According to LDA+U, Cd2MnI5Cl (space group Cm) (-1.5% uniaxial strain along [100]) has a total magnetic moment per atom of 0.6 μB/atom.
According to r2SCAN+rVV10, MnCo5Pd2 (space group I4/mmm, No. 139) has a total magnetic moment per atom of 1.8 μB/atom.